Computed values

* K2Pd2CoS4 in Fmmm, ferromagnetically ordered: OFR2 maximum site-projected spin moment 0.974 Bohr magnetons
* urea phase IV (CH4N2O): HISS conduction-band effective mass 1.01 m0
* RbZn4P3 in R-3m, on the lattice of KZn4P3: DFT-PBEsol average nearest-neighbor distance 2.471 Å, mean distance between the rubidium site and the 18 closest atoms 3.643 Å
* Mo2TaV3C4 in P-3m1: DFT (r2SCAN) heat of formation -0.3 eV atom⁻¹
* NpB6 (neptunium hexaboride) in P4/mmm: PET-OMat-S (machine-learned potential) heat of formation -0.3 eV atom⁻¹
* Mg4LaAl3 in P4/mmm: DFT (LDA) mean atomic volume 23 A^3/atom
* ordered Sn0.5Si2.5N4 in F-43m: SevenNet-0+D3(BJ) (machine-learned potential) mean atomic volume 9 A^3/atom
* Ba2BiI in P4/mmm: PET-OMat-S (machine-learned potential) modulus of rigidity (Hill average) 11.73 GPa, aggregate Young's modulus Y (VRH) 29.99 GPa, elastic constant C11 34.46 GPa, elastic constant C12 21.28 GPa, elastic constant C13 6.69 GPa, elastic constant C33 66.76 GPa